Task: estimate the transition-state theory on r2SCAN+rVV10 result for the reaction MoOCl4 → MoOCl4* (with its Mo=O added across a bond of the surface's Si, which opens) on α-cristobalite SiO2(101) with 4.9 Cl per nm² (1.63 nm² cell, gas at 10 Pa) (remark: this method missed its lab check on sticking probabilities; the product can fall back, so it assumes a further step that takes 1 s; with estimated vibrations).
Answer: log10 of the net turnover frequency in s⁻¹ at 150 °C, neglecting competing reactions -32.5, log10 of the net turnover frequency in s⁻¹ at 250 °C, neglecting competing reactions -28.9, log10 of the net turnover frequency in s⁻¹ at 350 °C, neglecting competing reactions -26.5 and log10 of the net turnover frequency in s⁻¹ at 450 °C, neglecting competing reactions -24.7

Task: estimate the transition-state theory on ωB97M-V//r2SCAN+rVV10 result for the reaction O-H* + HfCp(OMe)3 → O-Hf(C5H5)(OMe)2* + MeOH (HfCp(OMe)3 = (cyclopentadienyl)trimethoxohafnium) at a full inhibitor layer of acetic acid (bound by AcOH + OH* → C2H3O2* + H2O; 6.7 per nm²), less one molecule per cell, on a-HfO2 slab with 6.7 surface OH per nm² (1.19 nm² cell, gas at 10 Pa) (remark: not checked against measurements; a spectator ligand has slipped on or left its metal; an unconfirmed saddle; one patch of a glass that a learned potential made; other bonds change too; with estimated vibrations).
Answer: log10 of the net turnover frequency in s⁻¹ at 150 °C, neglecting competing reactions -1.8, log10 of the net turnover frequency in s⁻¹ at 250 °C, neglecting competing reactions -2.9 and log10 of the net turnover frequency in s⁻¹ at 350 °C, neglecting competing reactions -3.6

Q: What does transition-state theory on optB88-vdW//r2SCAN+rVV10 give for the reaction [C8H17O3P]H* + Ru(EtCp)2 → [C8H17O3P]Ru(EtCp)* + EtCpH (Ru(EtCp)2 = bis(ethylcyclopentadienyl)ruthenium) at a full inhibitor layer of octylphosphonic acid (bound by OctPO3H2 → PC8H18O3* + ½ H2; 5.0 per nm²), less one molecule per cell, on pristine TiN(100) (1.78 nm² cell, gas at 10 Pa) (remark: not checked against measurements; a lower path may exist; from a constrained structure, not a true saddle; its electronic state is in doubt; the final products' energy is unknown; with estimated vibrations)?
A: The log10 of the net turnover frequency in s⁻¹ at 150 °C, neglecting competing reactions is -80.8, the log10 of the net turnover frequency in s⁻¹ at 250 °C, neglecting competing reactions is -65.5 and the log10 of the net turnover frequency in s⁻¹ at 350 °C, neglecting competing reactions is -55.1.

Task: estimate the transition-state theory on r2SCAN+rVV10 result for the reaction Si(OH)(OtBu)3 → Si(OtBu)3* + OH* (Si(OH)(OtBu)3 = tris(tert-butoxy)(hydroxy)silane) at a full inhibitor layer of (dimethylamino)trimethylsilane (bound by SiMe3(NMe2) → SiC5H14N* + ½ H2; 2.0 per nm²) on bare W(110) surface (1.48 nm² cell, gas at 10 Pa) (remark: not checked against measurements; a product has no bond to the surface, and might desorb; an unconfirmed saddle; its electronic state is in doubt; other bonds change too; with estimated vibrations).
Answer: log10 of the net turnover frequency in s⁻¹ at 150 °C, neglecting competing reactions -33.0, log10 of the net turnover frequency in s⁻¹ at 250 °C, neglecting competing reactions -27.6 and log10 of the net turnover frequency in s⁻¹ at 350 °C, neglecting competing reactions -23.8